Calculated properties

Calculations on Ca$_{2}$NiSn$_{8}$ [P4/mmm, #123] with DFT (r2SCAN) yield a resistivity times mean free path along worst axis of 18.8 ×10⁻¹⁶ Ω m².
Calculations on Nb10Ge6S [P-31m] with DFT (r2SCAN) yield a resistivity times mean free path along worst axis of 23.9 ×10⁻¹⁶ Ω m².
With DFT (r2SCAN), we obtain for NbNi$_{2}$Sn [P6$_{3}$/mmc, #194] a resistivity times mean free path along worst axis of 17.0 ×10⁻¹⁶ Ω m².
With DFT (r2SCAN), we obtain for B$_{4}$Cr$_{3}$Mn$_{3}$ [Amm2, #38] a resistivity times mean free path along worst axis of 31.4 ×10⁻¹⁶ Ω m² and a spin polarisation of current of -31 %.
Calculations on InMg$_{3}$Sc [R3m, #160] with DFT (r2SCAN) yield a resistivity times mean free path along worst axis of 16.5 ×10⁻¹⁶ Ω m².
Calculations on Gd$_{2}$Ge$_{5}$Ir$_{3}$ [Ibam, #72] with DFT (r2SCAN) yield a resistivity times mean free path along worst axis of 38.3 ×10⁻¹⁶ Ω m².
With DFT (r2SCAN), we obtain for Lu2CoGa8 [P4/mmm] a resistivity times mean free path along worst axis of 27.3 ×10⁻¹⁶ Ω m².
With DFT (r2SCAN), we obtain for AuCa$_{2}$ [Pnma, #62] a resistivity times mean free path along worst axis of 23.5 ×10⁻¹⁶ Ω m².
With DFT (r2SCAN), we obtain for CrGa$_{2}$Ir$_{4}$Mg [P4/mmm, #123] a resistivity times mean free path along worst axis of 122 ×10⁻¹⁶ Ω m².
Calculations on Fe$_{2}$GeLaSi [I4mm, #107] with DFT (r2SCAN) yield a resistivity times mean free path along worst axis of 22.3 ×10⁻¹⁶ Ω m² and a spin polarisation of current of 73 %.
With DFT (r2SCAN), we obtain for Ag$_{4}$FO [P2/m, #10] a resistivity times mean free path along worst axis of 43.4 ×10⁻¹⁶ Ω m² and a spin polarisation of current of 4 %.
With DFT (r2SCAN), we obtain for La6YSc [P4/mmm] a resistivity times mean free path along worst axis of 44.8 ×10⁻¹⁶ Ω m².